Simulation summary

With r2SCAN meta-GGA, we obtain for a neutral vacancy on the La sublattice (V_La) in intermetallic MgLaSn (P4/nmm) (24-atom cell) an average nearest-neighbor outward relaxation at the defect site of -0.031 Å and a largest displacement of a host atom of 0.106 Å.